First-principles data

Compound; Space group; Case; Theory; Remark; Result
a 6-layer stack of WS2 in AbA BcB CaC BcB CaC BcB stacking; -; sites lettered from the bottom, anions in capitals; rev-vdW-DF2; not checked against measurements; "perpendicular separation of neighbouring atomic planes across the gap between layers 1 and 2 from the bottom 3.052 angstrom; perpendicular separation of neighbouring atomic planes across the gap between layers 2 and 3 from the bottom 3.051 angstrom; perpendicular separation of neighbouring atomic planes across the gap between layers 3 and 4 from the bottom 3.051 angstrom; perpendicular separation of neighbouring atomic planes across the gap between layers 4 and 5 from the bottom 3.051 angstrom; perpendicular separation of neighbouring atomic planes across the gap between layers 5 and 6 from the bottom 3.051 angstrom"
zinc-blende GaP; F-43m; Te on P's site next to a vacancy of Ga, charge +1, spin 3/2, about C3v symmetry; r²SCAN on HSE06 geometries; the ground state is unsure; "spin population summed over all Ga atoms 0.25 electrons; spin population summed over all P atoms 2.60 electrons; spin population summed over all Te atoms 0.15 electrons"
an extra O atom in amorphous ZrB2; -; mean over cells, without zero-point energy; RPBE on rescaled r²SCAN geometries; "not checked against measurements; a most stable site has a host atom moved to another place, and a lower one may have been missed; a cell of the glass isn't fully settled; a learned potential made the glass"; energy of solution per solute atom at the most favorable site with respect to gas-phase triplet O₂ -3.38 eV
wurtzite ZnO; -; potassium-for-zinc substitution, defect charge -1, conc. 1E20 cm-3, w/o free-carrier scattering, directional avg.; HSE06 (partly with r²SCAN force constants) + T-matrix and Boltzmann transport; the same calculation in r2SCAN missed its lab check on dopants that give free carriers; LTC at 300 K with the defect modelled solely by its mass difference ΔM 51.8 W/(m·K)